First-principles data

Task: estimate the r2SCAN+rVV10, against HSE06's band edges result for interstitial H in BeAl2S4 [Fd-3m].
Answer: interstitial hydrogen donor depth E_C − E_D 1.23 eV, acceptor ionisation energy (E_A − E_V) 1.92 eV and ionization energy of the deepest defect level, measured from the nearer band edge 1.23 eV

Task: estimate the r2SCAN+rVV10, against HSE06's band edges result for the H_i defect in Na3InCl6 (sodium indium chloride) [P-31c].
Answer: interstitial hydrogen donor depth E_C − E_D 1.61 eV, acceptor ionisation energy (E_A − E_V) 3.77 eV and ionization energy of the deepest defect level, measured from the nearer band edge 1.61 eV

Q: What does r2SCAN, against HSE06's band edges give for the H_i defect in InGaS3 (indium gallium sulfide) [P-1]?
A: The interstitial hydrogen donor depth E_C − E_D is 0.56 eV, the acceptor ionisation energy (E_A − E_V) is 2.51 eV and the ionization energy of the deepest defect level, measured from the nearer band edge is 0.56 eV.

Task: estimate the r2SCAN+rVV10, against HSE06's band edges result for the H_i defect in Cd2ZnS3 (cadmium zinc sulfide) [Cmc21].
Answer: interstitial hydrogen donor depth E_C − E_D 0.55 eV, acceptor ionisation energy (E_A − E_V) 1.99 eV and ionization energy of the deepest defect level, measured from the nearer band edge 0.55 eV